Crystal & Symmetry & Method & Bulk modulus [GPa] \\
\hline
Cd$_{2}$Zr$_{3}$O & P4$_{1}$32, cubic & r2SCAN & 128 \\
Ti4Re3Al & Pmmm & r2SCAN & 204 \\
Al$_{2}$GaNa$_{4}$Si$_{3}$O$_{12}$I & Cc, monoclinic & r2SCAN & 61 \\
Lu$_{4}$Sr$_{3}$O$_{9}$ & R3, rhombohedral & r2SCAN & 127 \\
MgGeTeO$_{6}$ & P-31c, trigonal & r2SCAN & 138 \\
Ni$_{5}$O$_{6}$ & C2/m, monoclinic & r2SCAN+U & 165 \\
HfTiInN & P-3m1 & r2SCAN & 151 \\
Zn$_{2}$CdMg$_{2}$S$_{5}$ & Cmc2$_{1}$, orthorhombic & r2SCAN & 66 \\
GdScO3 & P63cm & r2SCAN & 158 \\
Zr3SnO8 & Fmm2 & r2SCAN+rVV10 & 203 \\
skutterudite Ir$_{2}$Sn$_{3}$Se$_{3}$ & - & r2SCAN & 104 \\
Mo$_{5}$LaO$_{8}$ & P2$_{1}$/c, monoclinic & r2SCAN & 209 \\